DFT results

DFT-PBEsol predicts that a monoclinic iron(II) fluoride(110) slab (C2/m) (film thickness 9.2 Å) (remark: not the ground state) has an average nearest-neighbor distance ⟨dNN⟩ of 1.979 Å, a film thickness t from the outermost nuclear positions of 8.472 Å and a shortest nearest-neighbor distance of 1.893 Å.
PET-OMat-S (machine-learned potential) predicts that monoclinic InAl5Ga4P4Sb6 (Cm) has a K0 of 54 GPa.
DFT-PBEsol gives the neutral Ti vacancy (VTi) (site 1 of 2) in tetragonal NbTi2Cr2N5 (I4mm) (supercell of 50 atoms) (remark: not the ground state) a DOS within ~0.4 eV of EF of 0.466 states/eV per atom, a spin polarisation near the Fermi level of 15.83 % and a largest on-site spin moment of 2.061 μ_B.
HISS+SOC gives a sheet of trigonal ZnPbTe2 (P3m1) (1-layer) (remark: doubtful) an electron affinity (EA) of 4.4 eV.
HSE03 gives Br substituting for Se (site 4 of 4) in InGaSe2 (P3m1) (1 in 16) (remark: doubtful) a net magnetic moment of the simulation cell (spin only) of 0.000 μ_B and a largest on-site spin moment of 0.000 μ_B.
DFT-PBEsol gives trigonal Na3HF2 (P-3m1) a V/N of 13 Å3/atom.
DFT-PBEsol predicts that a rhombohedral Mo6V(10-11) slab (R-3m) (film thickness 7.5 Å) has a WF of 4.2 eV.
r2SCAN+D3(BJ)-ATM predicts that Mg4TiSiO8 (C2/m) has a theoretical largest Eg near the Fermi energy of 3.199 eV and a theoretical ε(lowest unoccupied) − ε(highest occupied) of 3.199 eV.
DFT-PBEsol predicts that Re replacing Al (ReAl) (site 1 of 2) in monoclinic monocalcium aluminate (P21/m) (site fraction 1/8) has a net magnetic moment of the simulation cell (spin only) of 2 μ_B.
DFT-r2SCAN gives Pb4Ti2ZrSnO12 (Fmm2) an E_f of -2.3 eV atom⁻¹.
DFT-PBEsol gives a (010) film of Rh2Ti (roughly 12 angstroms thick) a theoretical E_gap of 0.0 eV.
DFT-r2SCAN gives orthorhombic Ni5PtMn2 (Pbam) a DOS within ~0.4 eV of EF of 0.635 states/eV per atom, a spin polarisation near the Fermi level of -27.40 % and a largest on-site spin moment of 3.713 μ_B.